DFT results

When a (001)-oriented surface of Cr$_2$Rh$_3$ (I4/mmm, no. 139) (9.1 Å film) is calculated with r2SCAN, the surface energy per unit area is 2.1 J/m^2.

When a (11-20)-oriented surface of Rb$_2$LiAlF$_6$ (P-3m1, no. 164) (8.8 Å film) is calculated with HSE06, the surface energy per unit area is 0.3 J/m^2.

When the (010) surface of Sc5AlN6 (Cmmm) (13.2 Å film) is calculated with vdW-DF3-opt2 (remark: doubtful: it includes the strain energy of another functional's geometry), the surface energy per unit area is 1.4 J/m^2.

When a (010)-oriented surface of Ti$_2$Nb$_2$In (C2/m, no. 12) (11.1 Å film) is calculated with HSE06 (remark: doubtful: it includes the strain energy of another functional's geometry), the surface energy per unit area is 2.0 J/m^2.

When a (100)-oriented surface of CoGe$_2$ (C2/m, no. 12) (10.8 Å film) is calculated with SOGGA (remark: doubtful: it includes the strain energy of another functional's geometry), the surface energy per unit area is 1.4 J/m^2.

When the (010) surface of Al5As3Sb2 (Cm) (8.3 Å film) is calculated with r2SCAN, the surface energy per unit area is 0.7 J/m^2.

When a (10-10)-oriented surface of HfPdSi (P-62m, no. 189) (18.9 Å film) is calculated with HSE06 (remark: doubtful: it includes the strain energy of another functional's geometry), the surface energy per unit area is 2.0 J/m^2.

We ran HSE06 on the (100) surface of CaGa2Sn (Pnma) (10.7 Å film) (remark: doubtful: it includes the strain energy of another functional's geometry) and found that its surface energy per unit area is 0.6 J/m^2.